compound  symmetry  system  functional  remark  result
WF6 adsorbed on clean tetragonal W2N(001) (β-Mo2N type)  -  associative (non-dissociative) adsorption at 0.68 nm⁻²  r2SCAN+rVV10  partly dissociated, with a bond stretched by over 18%; the surface is metastable, as it has a lower form  surface deformation energy 0.65 eV; ΔE_def of the adsorbate 5.87 eV; interaction energy of the deformed adsorbate and surface -10.66 eV; nonlocal vdW term of the adsorption energy -0.61 eV
bare, unpassivated (101) surface of the anatase polymorph of TiO2  -  Hf atom (bonded to 4 I, and to 2 O of the surface) of intact adsorbed HfI4, adsorption density 0.86 nm⁻²  HSE06 ΔSCF on r2SCAN+rVV10 geometries  not checked against measurements; less sure for a transition metal in a compound  shift in Hf 4f7/2 core ionisation energy relative to hafnium attached to 4 I in HfI4 gas -1.28 eV
clean (111) surface of aluminum  -  C atom (in C11H10Co2O5; bonded to 3 H and C; one of 3 alike) of the adsorbed product of the step CCTBA → CO* + C11H10Co2O5* (CCTBA dissociates at its Co-C bond), adsorption density 0.91 nm⁻²  r2SCAN ΔSCF on r2SCAN+rVV10 geometries  its lab check passed, but had no case like this; the product may have lower forms  EB(C 1s) (EF = 0, calibrated to one experimental line) 284.65 eV
amorphous In-Zn oxide (In:Zn = 1:2)  -  O atom (bonded to 2 In and 2 Zn; 3.37 Å from the defect) at interstitial H (charge +1; as a hydroxyl; nearest metals Zn at 2.3 Å, In at 2.7 Å, Zn at 2.8 Å, In at 2.9 Å and Zn at 3.0 Å)  HSE06 on r2SCAN geometries  such values missed their lab check; a learned potential made the glass; includes a lasting rearrangement of the glass  ¹⁷O C_Q 1.83 MHz
amorphous Ga2O3  -  Ga atom (bonded to 5 O; 3.37 Å from the defect) at interstitial H (charge -1; as a hydroxyl; nearest metals Ga at 2.4 Å, Ga at 2.5 Å, Ga at 2.8 Å, Ga at 3.0 Å and Ga at 3.0 Å)  r2SCAN  such values missed their lab check; a learned potential made the glass; metals trap two of the electrons; includes a lasting rearrangement of the glass; the sign means little, as η is near 1  ⁷¹Ga quadrupolar coupling constant C_Q -19.0 MHz; quadrupolar asymmetry 0.99
one additional N atom incorporated in an amorphous Al60Ti40 matrix  -  over-barrier hopping only, averaged over simulation cells  PBEsol + harmonic transition-state theory on rescaled r2SCAN geometries and vibrations  not checked against measurements; for H in metallic glasses such barriers are mostly above the measured ones; a learned potential made the glass; may be off by several orders of magnitude  log₁₀(D/m² s⁻¹) at 25 °C -40.5; log₁₀(D/m² s⁻¹) at 100 °C -33.7; log₁₀(D/m² s⁻¹) at 400 °C -21.7
reaction 1/2 [RhCl(CO)2]2(g) + 1/2 SiH4(g) → Rh(s) + 1/2 SiCl2(g) + 2 CO(g) + H2(g)  -  -  optB88-vdW//rev-vdW-DF2  this method missed its lab check, putting depositions too far uphill  Gibbs free energy change at 200 °C for gaseous reactants and products each at 1 bar -0.24 eV; Gibbs free energy change at 300 °C for gaseous reactants and products each at 1 bar -0.58 eV
Ru(tmm)(CO) adsorbed on Al/Ru-terminated RuAl(110)  -  tmm: trimethylenemethane  rev-vdW-DF2  -  Bader charge on the adsorbate (net) -1.14 e; ΔΦ_ads at an area of 1.01 nm² per adsorbate -0.37 eV; upper end of the adsorbate's harmonic vibrational spectrum 3068 cm⁻¹
AlN  -  complex formed by substitutional Hf on the Al site and an Al monovacancy, charge -1, spin 1/2, about C1 symmetry, nucleus: N with 4 Al at 1.89 to 1.90 Å, 2.89 Å from the atom with the most spin  HSE06  -  ¹⁴N isotropic hyperfine coupling constant 4.37 MHz; nitrogen-14 anisotropic hyperfine parameter (A∥ − a)/2 2.04 MHz; e²Qq/h (¹⁴N) -0.06 MHz; net unpaired spin inside the atomic Voronoi polyhedron 0.035 electrons; atomic s spin population ρs (PAW sphere) 0.002 electrons; atomic p spin population ρp (PAW sphere) 0.025 electrons
H interstitial near the Ge(111) interface with GeO2  -  1.5 Å into the amorphous GeO2 from interface 1, bonded to 1 O at charge +1, bonded to 1 O at charge -1, Fermi level at the VBM of Ge, against H2 molecules  HSE06  one site in one model; the H stays a proton, with its electrons on the stack's own atoms; not checked against measurements  E_f (q = 0) 0.29 eV; E_f (q = -1) 0.91 eV
GaN  -  complex formed by substitutional Al on the Ga site and substitutional Mn on the Ga site, charge 0, spin 2, about Cs symmetry, nucleus: Ga with 4 N at 1.94 to 1.95 Å, 3.2 Å from the atom with the most spin, mean of 2 alike  HSE06  the isotropic part lacks core polarization  A_iso(⁶⁹Ga) 16.4 MHz; anisotropic part (A∥ − a_iso)/2 of the ⁶⁹Ga hyperfine interaction 1.24 MHz
amorphous 1:1:4 indium-gallium-zinc oxide  -  hydroxyl's H at interstitial H (charge -1; with two electrons trapped on metals)  r2SCAN  such values missed their lab check, which had only other elements; a learned potential made the glass; most sites may ionize in a larger cell; some sites aren't minima in HSE06; some sites include a lasting rearrangement of the glass; most sites are probably less stable than at charge +1  arithmetic mean of the ²H C_Q magnitudes at the 4 sites where the O carrying the H is bound to 1 In and 2 Zn 0.230 MHz; average absolute quadrupolar coupling constant C_Q of H-2, 7 sites with its O bonded to 3 Zn 0.222 MHz
Si(100)-(2×1), with one Cl on each dimer atom  -  etch step (*Ge)SiCl3 + *Si-Cl → *Ge-*Si + SiCl4(g), where the two that stay were already bonded before the step (SiCl4 leaving, with a neighbour's Cl; once the site has reacted with 2 Cl2; Ge in place of two of the site's Si neighbours), 1.18 nm² cell  r2SCAN+rVV10  not checked against measurements; includes the strain of a crowded layer; the atom is taken from another neighbour than the equation's  ΔE of reaction to fully separated products, at the best site located -1.52 eV
α-quartz SiO2  P3221  S on O's site next to a vacancy of Si, charge +1, spin 1/2, about C1 symmetry, nucleus: S with 2 O at 1.57 to 1.59 Å, part of the defect and with the most spin  DD-PBE0 on HSE06 geometries  this charge is never the stable one; the isotropic part lacks core polarization  A_iso(³³S) 127 MHz; ³³S axial hyperfine coupling constant b (where A∥ = a + 2b) 70.2 MHz
the reaction MoF6* + SiCl3* → MoF5* + SiCl3F* on Mo/Si-terminated tetragonal MoSi2(110)  -  -  harmonic transition-state theory on optB88-vdW//rev-vdW-DF2  the same calculation in rev-vdW-DF2 missed its lab check on barriers; DFT didn't follow the whole path  lg(kf/s⁻¹) at 200 °C, site-normalised, unit coverages 7.1; lg(kf/s⁻¹) at 300 °C, site-normalised, unit coverages 8.1; lg(kf/s⁻¹) at 400 °C, site-normalised, unit coverages 8.7; log10 of the reverse rate constant in s⁻¹ at 300 °C, per site at unit coverages -8.8
c-In2O3  -  complex formed by substitutional Sn on the In site and substitutional Zn on the In site, charge +1, spin 1/2, on the In site with 6 O at a mean 2.19 Å and the In site with 6 O at a mean 2.19 Å, about C1 symmetry, nucleus: In with 6 O at 2.12 to 2.29 Å, 4.79 Å from the atom with the most spin  HSE06  a lower, rearranged state exists; the isotropic part lacks core polarization  principal ¹¹⁵In hyperfine coupling constant of smallest magnitude -40.5 MHz; principal ¹¹⁵In hyperfine coupling constant of intermediate magnitude -44.8 MHz; A(¹¹⁵In) principal value (largest in magnitude) -45.0 MHz
4H-SiC  -  complex formed by substitutional Ga on the Si site and a H interstitial, 4H polytype, charge -1, spin 1/2, on the quasi-cubic site of Si, about Cs symmetry, nucleus: C with 3 Si at 1.85 to 1.87 Å, 1 Ga at 2.01 Å and 1 H at 2.07 Å, 2.07 Å from the atom with the most spin, mean of 2 alike  r2SCAN on HSE06 geometries  this charge is never the stable one; in a test radical the isotropic part was over 25% off the all-electron value  isotropic ¹³C hyperfine coupling constant 32.8 MHz; dipolar ¹³C hyperfine coupling constant T (A∥ = a_iso + 2T) 5.02 MHz
ZnTe  -  substitutional Sb on the Zn site, most stable geometry for each charge state  r2SCAN  not checked against measurements  relaxation volume in charge state 0 24.2 Å3; slope of the defect formation energy versus biaxial strain in the (001) plane (tensile positive) for charge state 0 -69 meV/%; lowest slope of formation energy vs. tensile strain among defect orientations, uniaxial stress along [110], charge 0 -46 meV/%; dE_f/dε for uniaxial stress ∥ [110] (ε > 0 in tension, q = 0, max. over orientations) -22 meV/%
amorphous W54Si36C10  -  melt-quenched  r2SCAN on PBEsol geometries  a learned potential made the glass  approximate fraction of the projected DOS at the Fermi energy on W atoms 92 %; approximate fraction of the projected DOS at the Fermi energy on Si atoms 6 %; approximate fraction of the projected DOS at the Fermi energy on C atoms 2 %
aminated monoclinic HfO2(001), with 3.8 bridging NH2 and 3.8 bridging OH per nm²  -  F atom (bonded to Mo, and to Hf of the surface; one of 2 alike) of intact adsorbed MoF6, coverage 0.95 per nm²  r2SCAN ΔSCF on r2SCAN+rVV10 geometries  not checked against measurements; the surface is metastable, as it has a lower form; at best metastable, as a reacted form is lower  chemical shift ΔEb of the fluorine 1s binding energy relative to fluorine bonded to molybdenum in MoF6 vapour -3.84 eV; ΔBE_initial(F 1s) vs. F bonded to Mo in MoF6(g) -2.71 eV; F 1s core-level shift minus its initial-state part, relative to F bonded to Mo in gas-phase MoF6 -1.13 eV
interstitial O near the interface of amorphous Hf0.5Zr0.5O2 on amorphous SiO2  -  4.0 Å into the amorphous Hf0.5Zr0.5O2 from interface 1, bonded to 3 Hf + 1 O at charge +2, bonded to 1 Hf + 1 Si at charge -2  TASK  one site in one model; a metastable level in HSE06; the glass itself may hold the carrier; includes a wider rearrangement of the stack; not converged with the cell's size; its depth differs with its charge; the same calculation in HSE06 missed its lab check  E(-1/-2) − EV, with EV of amorphous Hf0.5Zr0.5O2 0.60 eV
Sb-doped MgZnO2 (Pmc2₁) with 3.12% of the Zn sites replaced by Sb (6.6×10²⁰ cm⁻³)  -  ordered alloy, periodic neutral dopants, undoped r2SCAN lattice, site symmetry m, no SOC  r2SCAN  not checked against measurements; another form is close in energy, and other methods may prefer it  εF − εc 0.581 eV
amorphous 3:2:1 indium-gallium-zinc oxide  -  Ga atom (neighbours O at 1.81, 1.85 and 1.93 Å; H at 1.66 Å; nearest metal In at 3.16 Å; 1.66 Å from the defect) at an O vacancy holding one H (charge +1; as H on metal; the missing O was bonded to 2 In, 1 Ga and 1 Zn; nearest metals Ga at 1.9 Å, Zn at 2.1 Å, In at 2.3 Å, In at 2.7 Å and In at 3.2 Å)  r2SCAN  such values missed their lab check; a learned potential made the glass  ⁷¹Ga quadrupolar coupling constant C_Q -17.5 MHz; quadrupolar asymmetry 0.73
short-circuited TiN(111)/Al0.67Sc0.33N(0001)/TiN(111) capacitor with a wurtzite film and Ti-terminated electrodes  -  8 cation planes thick, ordered alloy with zigzag chains of the rarer cation, rock-salt TiN strained to fit the film, abrupt single-domain model, polarized from bottom to top, with one added N atom in the layer of cation plane 4 from the bottom, one per 55 Å², neutral cell, planes counted from the interface that the polarization points away from  r2SCAN+rVV10  not checked against measurements; the electrode is strained by up to 5.6%  plane-resolved DOS at E = EF in cation plane no. 1 0.077 per eV per cation; plane-resolved DOS at E = EF in cation plane no. 2 0.0063 per eV per cation; plane-resolved DOS at E = EF in cation plane no. 3 0.0039 per eV per cation; plane-resolved DOS at E = EF in cation plane no. 4 0.0039 per eV per cation; plane-resolved DOS at E = EF in cation plane no. 5 0.0027 per eV per cation; plane-resolved DOS at E = EF in cation plane no. 6 0.0013 per eV per cation